Simulation summary

1. ZrInAl2 (I-4m2): DFT-r2SCAN shear modulus G 77.3 GPa, Young's modulus E 185 GPa, Poisson's ratio ν 0.19, theoretical density 5.69 g/cc, bulk modulus (K) 101 GPa, universal anisotropy index A^U 0.45
2. CsBiCl14 (P1): r2SCAN+rVV10 shear modulus G 2.4 GPa, Young's modulus E 6.7 GPa, Poisson's ratio ν 0.37, theoretical density 2.60 g/cc, bulk modulus (K) 7.9 GPa, universal anisotropy index A^U 1.9
3. Zr3AlC (Cmcm): DFT-r2SCAN shear modulus G 93.5 GPa, Young's modulus E 228 GPa, Poisson's ratio ν 0.22, theoretical density 5.70 g/cc, bulk modulus (K) 133 GPa, universal anisotropy index A^U 0.14
4. BaRh2In (R-3m): DFT-r2SCAN shear modulus G 26.4 GPa, Young's modulus E 70.2 GPa, Poisson's ratio ν 0.33, theoretical density 7.34 g/cc, bulk modulus (K) 60.8 GPa, universal anisotropy index A^U 3.2
5. Cu3FeS4 (P-43m): DFT-r2SCAN shear modulus G 23.2 GPa, Young's modulus E 59.1 GPa, Poisson's ratio ν 0.27, theoretical density 4.12 g/cc, bulk modulus (K) 43.8 GPa, universal anisotropy index A^U 0.11; vs experimental value: Cu3FeS4 (idaite): density 4.2 g/cm³ (specific gravity)
6. FeCo2Sn3 (Pmma): DFT-r2SCAN shear modulus G 52.6 GPa, Young's modulus E 135 GPa, Poisson's ratio ν 0.28, theoretical density 8.37 g/cc, bulk modulus (K) 101 GPa, universal anisotropy index A^U 0.47
7. BaAuGe3 (I4mm): DFT-r2SCAN shear modulus G 39.2 GPa, Young's modulus E 99.0 GPa, Poisson's ratio ν 0.26, theoretical density 8.06 g/cc, bulk modulus (K) 69.1 GPa, universal anisotropy index A^U 0.09
8. CaMgAu2Al2 (P-3m1): DFT-r2SCAN shear modulus G 36.7 GPa, Young's modulus E 94.2 GPa, Poisson's ratio ν 0.28, theoretical density 7.00 g/cc, bulk modulus (K) 65.9 GPa, universal anisotropy index A^U 0.67
9. La21Mn8C12Bi7 (Fm-3m): DFT-r2SCAN shear modulus G 39.2 GPa, Young's modulus E 94.9 GPa, Poisson's ratio ν 0.21, theoretical density 7.01 g/cc, bulk modulus (K) 54.8 GPa, universal anisotropy index A^U 0.00
10. GdPS (Pnma): DFT-r2SCAN shear modulus G 53.7 GPa, Young's modulus E 132 GPa, Poisson's ratio ν 0.23, theoretical density 5.93 g/cc, bulk modulus (K) 82.5 GPa, universal anisotropy index A^U 0.36; vs experimental value: density 6.03 g/cm³ (single crystal, X-ray density, X-ray diffraction)
11. La4CuGa12 (Im-3m): DFT-r2SCAN shear modulus G 43.4 GPa, Young's modulus E 108 GPa, Poisson's ratio ν 0.25, theoretical density 6.84 g/cc, bulk modulus (K) 71.2 GPa, universal anisotropy index A^U 0.31
12. La3Cu2 (I4/mmm): DFT-r2SCAN shear modulus G 20.3 GPa, Young's modulus E 52.4 GPa, Poisson's ratio ν 0.29, theoretical density 6.70 g/cc, bulk modulus (K) 40.9 GPa, universal anisotropy index A^U 0.07
13. BaMo2O3(PO4)(P2O7) (Cc): r2SCAN+U shear modulus G 38.9 GPa, Young's modulus E 95.5 GPa, Poisson's ratio ν 0.23, theoretical density 3.94 g/cc, bulk modulus (K) 56.6 GPa, universal anisotropy index A^U 0.72
14. Ba5Au5Zn2 (C2/m): DFT-r2SCAN shear modulus G 11.2 GPa, Young's modulus E 30.2 GPa, Poisson's ratio ν 0.34, theoretical density 8.05 g/cc, bulk modulus (K) 31.8 GPa, universal anisotropy index A^U 0.73
15. SrFeNiAs2 (I-4m2): DFT-r2SCAN shear modulus G 32.6 GPa, Young's modulus E 84.4 GPa, Poisson's ratio ν 0.29, theoretical density 6.16 g/cc, bulk modulus (K) 66.4 GPa, universal anisotropy index A^U 0.97
16. CrB-type niobium monoboride (Cmcm): DFT-r2SCAN shear modulus G 210 GPa, Young's modulus E 502 GPa, Poisson's ratio ν 0.19, theoretical density 7.54 g/cc, bulk modulus (K) 273 GPa, universal anisotropy index A^U 0.08; vs experimental value: density 7.57 g/cm³ (δ, orthorhombic, theoretical density from lattice)
17. NiRhSe6 (P-1): DFT-r2SCAN shear modulus G 27.0 GPa, Young's modulus E 64.7 GPa, Poisson's ratio ν 0.20, theoretical density 5.73 g/cc, bulk modulus (K) 22.5 GPa, universal anisotropy index A^U 6.5
18. Y5Fe2B6 (R-3m): DFT-r2SCAN shear modulus G 68.3 GPa, Young's modulus E 161 GPa, Poisson's ratio ν 0.18, theoretical density 5.11 g/cc, bulk modulus (K) 78.5 GPa, universal anisotropy index A^U 0.86
19. TiNiPt2 (P4/mmm): DFT-r2SCAN shear modulus G 121 GPa, Young's modulus E 311 GPa, Poisson's ratio ν 0.29, theoretical density 14.8 g/cc, bulk modulus (K) 243 GPa, universal anisotropy index A^U 0.30
20. AlH3 (R-3c): DFT-r2SCAN shear modulus G 49.0 GPa, Young's modulus E 103 GPa, Poisson's ratio ν 0.05, theoretical density 1.49 g/cc, bulk modulus (K) 35.8 GPa, universal anisotropy index A^U 0.91; vs experimental value: density 1.48 g/cm³, bulk modulus 47.9 GPa (298 K, DAC XRD compression)
21. Sc3Cu8In (P3m1): DFT-r2SCAN shear modulus G 48.7 GPa, Young's modulus E 129 GPa, Poisson's ratio ν 0.32, theoretical density 7.17 g/cc, bulk modulus (K) 120 GPa, universal anisotropy index A^U 0.07
22. U2OsAl3 (P63/mmc): DFT-r2SCAN shear modulus G 71.5 GPa, Young's modulus E 177 GPa, Poisson's ratio ν 0.24, theoretical density 11 g/cc, bulk modulus (K) 111 GPa, universal anisotropy index A^U 0.16; vs experimental value: density 11.65 g/cm³ (MgZn2 type (C14), X-ray density)
23. Sr2Ca5Sn3N2 (Cmmm): DFT-r2SCAN shear modulus G 37.7 GPa, Young's modulus E 89.6 GPa, Poisson's ratio ν 0.19, theoretical density 4.13 g/cc, bulk modulus (K) 47.9 GPa, universal anisotropy index A^U 0.21
24. Na2ZnGe2Se6 (I4/mcm): r2SCAN+rVV10 shear modulus G 12.9 GPa, Young's modulus E 32.4 GPa, Poisson's ratio ν 0.26, theoretical density 4.32 g/cc, bulk modulus (K) 21.2 GPa, universal anisotropy index A^U 1.8; vs experimental value: density 4.303 g/cm³ (tetragonal, X-ray density)
25. La4PNTe2 (P2/m): r2SCAN+rVV10 shear modulus G 40.3 GPa, Young's modulus E 103 GPa, Poisson's ratio ν 0.27, theoretical density 6.38 g/cc, bulk modulus (K) 75.3 GPa, universal anisotropy index A^U 0.91
26. Ca4YPd5 (P4/mmm): DFT-r2SCAN shear modulus G 27.3 GPa, Young's modulus E 71.8 GPa, Poisson's ratio ν 0.31, theoretical density 6.01 g/cc, bulk modulus (K) 64.2 GPa, universal anisotropy index A^U 0.01
27. Hf4SnC2P (P-6m2): DFT-r2SCAN shear modulus G 116 GPa, Young's modulus E 282 GPa, Poisson's ratio ν 0.22, theoretical density 11.3 g/cc, bulk modulus (K) 165 GPa, universal anisotropy index A^U 0.01
28. YSnTe (P4/nmm): r2SCAN+rVV10 shear modulus G 36.5 GPa, Young's modulus E 91.5 GPa, Poisson's ratio ν 0.25, theoretical density 6.66 g/cc, bulk modulus (K) 60.6 GPa, universal anisotropy index A^U 0.70
29. Ti6C2O3N (C2/m): DFT-r2SCAN shear modulus G 145 GPa, Young's modulus E 362 GPa, Poisson's ratio ν 0.25, theoretical density 5.23 g/cc, bulk modulus (K) 243 GPa, universal anisotropy index A^U 0.05
30. SrAl2Se2S2 (Cccm): r2SCAN+rVV10 shear modulus G 24.7 GPa, Young's modulus E 61.5 GPa, Poisson's ratio ν 0.24, theoretical density 3.46 g/cc, bulk modulus (K) 38.3 GPa, universal anisotropy index A^U 0.54
31. BaPdCu2 (R3m): DFT-r2SCAN shear modulus G 22.0 GPa, Young's modulus E 58.4 GPa, Poisson's ratio ν 0.33, theoretical density 6.94 g/cc, bulk modulus (K) 56.1 GPa, universal anisotropy index A^U 2.9
32. Ca2Pd2Sn3 (C2/m): DFT-r2SCAN shear modulus G 29.8 GPa, Young's modulus E 78.3 GPa, Poisson's ratio ν 0.31, theoretical density 6.65 g/cc, bulk modulus (K) 68.5 GPa, universal anisotropy index A^U 0.62